Computed values

Compound & Symmetry & Case & observed & Theory & Remark & Result \\
\hline
orthorhombic CuLa2PtZn4 & Amm2, #38 & - & - & r²SCAN & - & electron-phonon mass enhancement parameter λ 0.509; electronic MFP λe (T = 300 K) 4.338 nm \\
monoclinic AgC2KN2 & C2/m, #12 & - & AgC2KN2 (P-31c): refractive index = 1.63 (at 589 nm, along c, 298 K) & r²SCAN & - & relative permittivity εr (electronic contribution, averaged over directions) 2.382; directionally averaged long-wavelength refractive index 1.543 \\
SrLaCuIn & F-43m & - & - & HSE & doubtful: it includes the strain energy of another functional's geometry & formation energy from the elements -0.27 eV atom⁻¹ \\
tetragonal AgCd & P4/nmm, #129 & - & - & GGA-PBEsol & - & near-Fermi-level density of states (DOS, window half-width ≈ 0.2 eV) 0.254 states/eV per atom; Fermi-surface average of vF 12.63 10⁵ m/s; ħω_p (directional average) 8.882 eV; unscreened plasma energy in the basal plane 9.069 eV; ħω_p,c 8.496 eV; (ρλ)_avg over directions 9.297 10⁻¹⁶ Ω m² \\
cubic Cd2Ge & Fm-3m, #225 & - & - & HISS & - & C44 23.48 GPa; VRH Poisson's ratio 0.333; vL (polycrystal) 3.450 km/s; polycrystalline transverse sound velocity 1.725 km/s; elastic-constant Debye temperature TD 202.4 K \\
tetragonal MgO4Te & I-4, #82 & on the lattice of MgSeO4 & - & HISS & - & calculated direct band gap 6.401 eV \\
W4Ni3 & P6/mmm & - & - & PET-OMat-S (machine-learned potential) & - & G_VRH 108.3 GPa; E_VRH 285.7 GPa; C11 429.9 GPa; C12 226.9 GPa; C13 132.6 GPa; C33 526.7 GPa \\
tetragonal NTaZr & P4/nmm, #129 & - & - & r²SCAN & - & formation energy from the elements -0.83 eV atom⁻¹ \\
D019 Fe3Sn & - & +1.8% shear strain between [11-20] and [0001] & - & SevenNet-0 (machine-learned potential) & without LO-TO splitting & ω_max(Γ) 208 cm-1 \\
rhombohedral MgSe2 & R-3m, #166 & - & - & LDA & - & lowest zone-center optical phonon frequency (negative if imaginary) 86.10 cm-1 \\
orthorhombic Pt5Tl & Cmmm, #65 & - & - & r²SCAN & - & near-Fermi-level density of states (DOS, window half-width ≈ 0.2 eV) 0.928 states/eV per atom \\
In2S3 & Imm2 & +1% uniaxial strain along [100] & - & GGA-PBEsol & - & total energy per atom referenced to zero strain 0.422 meV per atom; uniaxial stress (tension positive) 0.587 GPa \\
orthorhombic ClO2Rb & Cmcm, #63 & +0.5% biaxial strain in the (001) plane & - & r²SCAN & - & volume per atom 20.2 Å^3/atom \\
trigonal NbNi2TiZn2 & P-3m1, #164 & - & - & r²SCAN & - & formation energy from the elements -0.29 eV atom⁻¹ \\
monoclinic Ge2PbTe3 & Cm, #8 & +2% biaxial strain in the (001) plane & - & GGA-PBEsol & - & calculated bandgap energy 0.36 eV \\
cubic LaLiRhSb & F-43m, #216 & - & - & PET-OMAD-S (machine-learned potential) & - & bulk elastic modulus 88 GPa \\
HfTiZrSn & P4mm & on the lattice of HfTiNbSn & - & GGA-PBEsol & - & near-Fermi-level density of states (DOS, window half-width ≈ 0.2 eV) 1.208 states/eV per atom; Fermi-surface average of vF 2.592 10⁵ m/s; ħω_p (directional average) 3.940 eV; unscreened plasma energy in the basal plane 4.495 eV; ħω_p,c 2.483 eV; (ρλ)_avg over directions 10.73 10⁻¹⁶ Ω m² \\
trigonal BaBrLuO6 & P312, #149 & - & - & MACE-MPA-0 (machine-learned potential) & without LO-TO splitting & ω_max(Γ) 629 cm-1 \\
V2In & I4/mmm & - & - & PET-OMAD-S (machine-learned potential) & without LO-TO splitting & ω_max(Γ) 277 cm-1 \\
tetragonal Se5Sn4 & I4/m, #87 & - & - & MACE-MPA-0 (machine-learned potential) & - & volume per atom 27.9 Å^3/atom \\
orthorhombic BrCl & Cmcm, #63 & -0.5% biaxial strain in the (100) plane & - & rVV10 & doubtful: it relaxed to a cell whose proportions differ from the given one's by over 8% & calculated bandgap energy 1.53 eV \\
trigonal Cd3Hg3S2Se4 & P3m1, #156 & - & - & GGA-PBEsol & - & formation energy from the elements -0.39 eV atom⁻¹ \\
cubic AlPt2Ti & Fm-3m, #225 & - & - & GGA-PBEsol & - & formation energy from the elements -0.93 eV atom⁻¹ \\
GeZr4S3Se7 & P3m1 & - & - & r2SCAN+rVV10 & doubtful: the gap is so narrow that the bands may be crossed or inverted & calculated direct band gap 0.764 eV \\
orthorhombic Bi2NbO10Ta & Amm2, #38 & - & - & r²SCAN & - & volume per atom 18.1 Å^3/atom \\
TaNbCN & P-3m1 & - & - & GGA-PBEsol & - & lowest zone-center optical phonon frequency (negative if imaginary) 90.12 cm-1; e-ph resistivity at 300 K (I ∥ ab) 34.51 micro-ohm cm; c-axis electron-phonon resistivity at 300 K 77.72 micro-ohm cm; electron-phonon mass enhancement parameter λ 0.661; electronic MFP λe (T = 300 K) 3.026 nm \\
rhombohedral AuInPd & R-3m, #166 & - & - & MACE-MPA-0 (machine-learned potential) & without LO-TO splitting & ω_max(Γ) 156 cm-1 \\
tetragonal LuP2Ti2Zr & I4mm, #107 & +0.75% biaxial strain in the (001) plane & - & r²SCAN & without LO-TO splitting & ω_max(Γ) 347 cm-1 \\
monoclinic Cs2PbS4Th & P2/m, #10 & - & - & r2SCAN+SOC & - & electron effective mass m* 0.69 m_e \\
cubic AuCuY2 & Fm-3m, #225 & - & - & r²SCAN & - & formation energy from the elements -0.60 eV atom⁻¹ \\
Fe8SbAs2P & Imm2 & - & - & SevenNet-l3i5 (machine-learned potential) & - & volume per atom 13.1 Å^3/atom \\
monoclinic As3Ba & C2/m, #12 & +1.6% biaxial strain in the (001) plane & - & r²SCAN & - & maximum first-shell bond length around barium 3.806 Å; out-of-plane strain ε⊥ for the (001) orientation -1.275 % \\